Simulation summary

Calculations on Bi on Ir's site at the intrinsic stacking fault on (111) in iridium (Ir) [No. 225] with r²SCAN yield a Bader charge of Bi at the site nearest the fault plane of 0.93 e, a shortest interatomic distance from Bi at the site adjacent to the fault plane (closest site) of 2.792 Å, a Bader charge on Bi in the bulk-like region far from the fault of 0.94 e, a distance between Bi and its closest neighboring atom, far from the fault of 2.78 Å and a ΔV<sub>rel</sub> at a site remote from the fault plane of 8.4 Å3.
Calculations on individual Bi atom on a free-standing 1H-MoSe<sub>2</sub> membrane with a single-atom Mo vacancy (at the site where it adsorbs) with r²SCAN+rVV10 yield a Bader charge of Bi of 0.88 e, a Bi magnetic moment (Hirshfeld) of 0.06 μ_B, a total magnetization of 3 μ_B and a shortest Bi–Se distance d<sub>min</sub> of 2.62 Å.
Calculations on an extra Bi atom in amorphous Si3N4 (charge +1, mean over cells' lowest sites) with r²SCAN (remark: a learned potential made the glass; the guest binds to a flaw of the glass in some cells) yield a Bader charge of Bi of 1.43 e and a total magnetization of 0 μ_B.
Calculations on Bi on Si's site at the extrinsic stacking fault on (111) in silicon carbide (SiC) [No. 216] (net charge +1 e) with r²SCAN yield a Bader charge of Bi at the site nearest the fault plane of 1.44 e, a shortest interatomic distance from Bi at the site adjacent to the fault plane (closest site) of 2.135 Å, a Bader charge on Bi in the bulk-like region far from the fault of 1.39 e and a distance between Bi and its closest neighboring atom, far from the fault of 2.139 Å.